Simulation summary

r²SCAN + T-matrix and Boltzmann transport run on 4H-silicon carbide, gallium substitutional on carbon, polytype 4H, C h-site, defect charge +2, spin 2S = 3, no carrier-phonon scattering, N_def = 1×10²⁰ cm⁻³ (remark: this method missed its lab check on dopants that give free carriers; the defect's scattering is probably a little low; leaves out scattering by the defect's spin or reorientation) finished: average rate of phonon scattering by defects at 2 THz = 0.84 ns⁻¹, average rate of phonon scattering by defects at 3 THz = 9.8 ns⁻¹, average rate of phonon scattering by defects at 4 THz = 420 ns⁻¹, average rate of phonon scattering by defects at 6 THz = 59 ns⁻¹, average rate of phonon scattering by defects at 8 THz = 110 ns⁻¹, average rate of phonon scattering by defects at 12 THz = 120 ns⁻¹